DFT (r2SCAN) predicts that Al$_2$LiTi$_3$ (space group Cmmm) (at the lattice parameters of Ti$_3$ZnAl$_2$) has an electron-phonon coupling strength λ of 0.445 and a mean free path of electrons at 300 K of 3.405 nm.

DFT-PBEsol predicts that MoW$_3$ (space group Cmmm) has an electron-phonon coupling strength λ of 0.305 and a mean free path of electrons at 300 K of 15.30 nm.

DFT (r2SCAN) predicts that InMgRh$_2$ (space group Fm$\bar{3}$m) (at the lattice parameters of MgNi$_2$In) has an electron-phonon coupling strength λ of 0.084 and a mean free path of electrons at 300 K of 41.76 nm.

DFT (r2SCAN) gives AlCSc$_3$ (space group Cmmm) (remark: doubtful) an electron-phonon coupling strength λ of 0.242 and a mean free path of electrons at 300 K of 4.507 nm.

DFT (r2SCAN) gives Ni$_2$Sc (space group Fd$\bar{3}$m) an electron-phonon coupling strength λ of 0.263 and a mean free path of electrons at 300 K of 5.754 nm.

DFT-PBEsol predicts that ZrWAlC (space group P-3m1) (remark: doubtful) has an electron-phonon coupling strength λ of 0.369.

DFT (r2SCAN) predicts that IrPtW$_2$ (space group Pmmm) has an electron-phonon coupling strength λ of 0.643 and a mean free path of electrons at 300 K of 7.101 nm.

DFT-PBEsol predicts that Ga2NP (space group P3m1) (+1.2% biaxial strain in the (10-10) plane) (remark: doubtful) has an electron-phonon coupling strength λ of 0.174 and a mean free path of electrons at 300 K of 23.71 nm.

DFT (r2SCAN) predicts that MgNTi$_3$ (space group Pm$\bar{3}$m) has an electron-phonon coupling strength λ of 0.343 and a mean free path of electrons at 300 K of 4.121 nm.

DFT (r2SCAN) predicts that Ti2NbCN2 (space group Imm2) has an electron-phonon coupling strength λ of 0.727 and a mean free path of electrons at 300 K of 3.816 nm.

DFT (r2SCAN) predicts that La$_4$N$_3$ (space group Pm$\bar{3}$m) has an electron-phonon coupling strength λ of 0.555 and a mean free path of electrons at 300 K of 4.312 nm.

DFT-PBEsol gives TaSi (space group P213) an electron-phonon coupling strength λ of 0.328 and a mean free path of electrons at 300 K of 8.369 nm.